Calculations on L12 titanium trialuminide in Pm-3m with r²SCAN+SOC yield a density of states within about 0.4 eV of the Fermi level of 0.531 states/eV per atom.